{"formula": "(0001) surface of fluorinated α-Al2O3, 10.2 F atoms/nm²", "case": "reaction Al(acac)2* + F* + Sn(acac)2(g) → Al(acac)3* + SnF(acac)(g) at a top Al atom (originally bonded to 3 F and 3 O), on a reconstructed surface, cell area 1.37 nm²", "xc": "RPBE//r2SCAN+rVV10", "remark": "not checked against measurements; a state may be metastable; crowded by its periodic images; the starting site has a lower form; the surface has many rebuilt forms, and lower ones may exist", "ΔE of ligand uptake [eV]": 1.15}
{"formula": "α-AlF3(01-12) at its fivefold site", "case": "reaction Al(HCOO)* + F* + HCOOH(g) → Al(HCOO)2* + HF(g) at a top Al atom (originally bonded to 5 F), 1.92 nm² cell", "xc": "HSE06-D3(BJ)//r2SCAN+rVV10", "remark": "not checked against measurements; a state may be metastable", "ΔE of ligand uptake [eV]": 0.26}
{"formula": "a-HfO2 surface, F surface density 6.7 nm⁻²", "case": "reaction Hf(OCH3)2* + F* + Si(CH3)3(OCH3)(g) → Hf(OCH3)3* + SiF(CH3)3(g) at a top Hf atom (originally bonded to 5 F and 1 O), 1.19 nm² slab cell", "xc": "ωB97M-V//r2SCAN+rVV10", "remark": "not checked against measurements; one patch of a glass that a learned potential made; the surface is metastable, as it has a lower form", "ΔE of ligand uptake [eV]": -0.18}